First-principles data

compound & theory & remark & result \\
\hline
Pd in place of one Al atom in the top plane of the Al/Rh-terminated RhAl(110) surface & rev-vdW-DF2 & - & Pd z-coordinate relative to the top atoms of the clean slab (positive towards vacuum) 0.12 Å; Pd displacement from the ideal lattice site 0.12 Å; Pd–Rh nearest-neighbour distance 2.69 Å; Pd–Al nearest-neighbour distance 2.85 Å; net Bader charge of Pd -0.34 e; maximum displacement of the host atoms 0.14 Å \\
one Pd atom filling a single Al vacancy 2.1 Å beneath the Al/Co-terminated (110) facet of CoAl & rev-vdW-DF2 & magnetic, but relaxed without spin & Pd z-coordinate relative to the top atoms of the clean slab (positive towards vacuum) -2.09 Å; Pd displacement from the ideal lattice site 0.03 Å; Pd–Co nearest-neighbour distance 2.46 Å; Pd–Al nearest-neighbour distance 2.81 Å; net Bader charge of Pd -0.68 e; maximum displacement of the host atoms 0.12 Å \\
Pd in place of one Al atom 4.7 Å below the Al(111) surface & rev-vdW-DF2 & - & Pd z-coordinate relative to the top atoms of the clean slab (positive towards vacuum) -4.81 Å; Pd displacement from the ideal lattice site 0.11 Å; Pd–Al nearest-neighbour distance 2.80 Å; net Bader charge of Pd -1.63 e; maximum displacement of the host atoms 0.17 Å \\